crystal & system & functional & remark & IP [eV] \\
\hline
ordered W$_{0.5}$Mo$_{0.5}$Te$_{2}$ & freestanding sheet, ε$_{biax}$ = -1.6% in plane & GGA-PBE & - & 4.73 \\
Mo$_{3}$S$_{4}$Se$_{2}$ & freestanding sheet & GGA-PBE & - & 5.69 \\
ordered GaSe$_{0.25}$S$_{0.75}$ & freestanding sheet & GGA-PBEsol & doubtful & 6.16 \\
MoSeTe & sheet & HSE06@PBE & - & 5.15 \\
Ge2PBr & sheet, +2% biaxial strain in its plane & r²SCAN & - & 5.66 \\
Bi$_{5}$SbTe$_{9}$ & freestanding sheet & optB88-vdW & - & 5.52 \\
ordered MoS$_{0.5}$Se$_{1.5}$ & freestanding sheet & r²SCAN & doubtful & 5.55 \\
Bi5SbSeTe8 & sheet, +1% biaxial strain in its plane & r²SCAN & - & 5.50 \\
Sb$_{2}$SeTe$_{2}$ & freestanding sheet & revPBE & - & 4.83 \\
GeSbScTe$_{4}$ & freestanding sheet & GGA-PBE & doubtful & 5.57 \\
ordered Hf$_{0.5}$Zr$_{0.5}$AsI & freestanding sheet & r²SCAN & doubtful & 4.66 \\
Hf3TiS8 & sheet, on the lattice of Hf3TiSe8 & GGA-PBEsol & - & 6.38 \\
Bi2ScIn3Sb2Te12 & sheet & GGA-PBE & doubtful & 5.18 \\
Bi$_{3}$SbTe$_{6}$ & freestanding sheet, ε$_{biax}$ = +1.5% in plane & HSE & - & 5.62 \\
Sb2Ge3O9 & sheet, +1.5% uniaxial strain in its plane, at right angles to a shortest lattice vector & r²SCAN & - & 6.70 \\
AlI$_{3}$ & freestanding sheet, ε$_{biax}$ = +2% in plane & r2SCAN+D3(BJ) & - & 6.64 \\
ordered W$_{0.5}$Mo$_{0.5}$S$_{2}$ & freestanding sheet, uniaxially strained by -1.5% along a shortest lattice vector & SCAN & - & 6.06 \\
ordered PbS$_{0.5}$Se$_{0.5}$ & freestanding sheet, uniaxially strained in-plane by -2%, normal to a shortest lattice vector & r²SCAN & doubtful & 4.47 \\
BrHfN & freestanding sheet & HSE06@PBE & - & 6.95 \\
Br$_{2}$Zr & freestanding sheet, in the ZrI$_{2}$ lattice & r²SCAN & - & 4.36 \\
GaTe & freestanding sheet, ε$_{biax}$ = -1.2% in plane & HSE06@PBE & - & 5.65 \\
GaS & freestanding sheet & HSE06+D3(BJ) & - & 6.82 \\
ordered Sb$_{2}$Se$_{2.5}$S$_{0.5}$ & freestanding sheet, uniaxially strained in-plane by +1.6%, normal to a shortest lattice vector & GGA-PBEsol & - & 5.66 \\
InSSbTe$_{2}$ & freestanding sheet, in the BiSbSTe$_{2}$ lattice & LAK & doubtful & 5.92 \\
ZnO & sheet & HSE & - & 5.23 \\
ordered W$_{0.5}$Mo$_{0.5}$Se$_{2}$ & freestanding sheet & HSEsol & - & 5.71 \\
ZrSnS4 & sheet & HSE & - & 7.24 \\
Sn3S4Se2 & sheet & HSE06@PBE & - & 6.62 \\
ordered InSe$_{0.5}$S$_{0.5}$ & freestanding sheet, ε$_{biax}$ = -1% in plane & HSE03 & doubtful & 6.71 \\
PtSe$_{8}$Sn$_{2}$Zr & freestanding sheet, ε$_{biax}$ = +2.25% in plane & r²SCAN & - & 6.21 \\
INZr & freestanding sheet & revPBE & - & 4.98 \\
CaH$_{4}$O$_{4}$Zn & freestanding sheet, ε$_{biax}$ = -1% in plane & rev-vdW-DF2 & - & 4.37 \\